r2SCAN gives AlPt2 (Pnma) an Im ε_inter at ħω = 3 eV of 13 and an Im ε_inter at ħω = 5 eV of 6.5.
r2SCAN+U predicts that NpCaRb2O4 (P2/m) has an average volume of rubidium atoms by Bader partitioning of 23.6 Å³, an average volume of calcium atoms by Bader partitioning of 12.2 Å³, an average volume of neptunium atoms by Bader partitioning of 17.1 Å³ and an average volume of oxygen atoms by Bader partitioning of 16.1 Å³.
r2SCAN predicts that IrK3Rb2O6 (C2/m) has a Pugh's ductility index (B/G) of 2.01, a longitudinal sound velocity vL of 3.69 km/s, a vt of 2.02 km/s, an average sound velocity of 2.25 km/s, a Debye temperature (ΘD) of 256 K and a glass limit of κ_lat of 0.63 W m-1 K-1.
r2SCAN+rVV10 shifted to the HSE06 gap gives Ra2OAtF (C2/m) a real part of the refractive index at 589 nm with the electric field 29° off the a axis of 1.93, a n (λ = 589 nm, E at 59° to c) of 1.97 and a refractive index for 589 nm light polarised parallel to the b-axis of 1.97.
r2SCAN+rVV10 gives Y3GeTe2 (C2/c) a plasma frequency of 3.51 eV, an rms band velocity at the Fermi level of 6.45 ×10⁵ m/s, a ρλ of 26.6 ×10⁻¹⁶ Ω m², a smallest intraband plasma frequency of 3.26 eV, a max. plasma freq. of 3.76 eV and a product of resistivity and electron mean free path along the most favourable axis of 23.0 ×10⁻¹⁶ Ω m².
r2SCAN predicts that NiCoSb (P4/nmm) (remark: With all its spins parallel, the crystal lies 22 meV per spin above this order in r2SCAN, which is far less than in the model. So its spins don't follow the model, and none of these values can be relied on) has a mean Co spin magnetic moment including the spin polarization it induces of 1.96 Bohr magnetons.
r2SCAN predicts that CoNi4Zn (P4/mmm) has a lightness in the CIE L*a*b* color space of 84, a redness (a*) of 1, a b* of 1 and a C* (CIELAB color) of 2.
r2SCAN gives B1 neodymium phosphide an average volume of neodymium atoms by Bader partitioning of 20.0 Å³ and an average volume of phosphorus atoms by Bader partitioning of 31.6 Å³.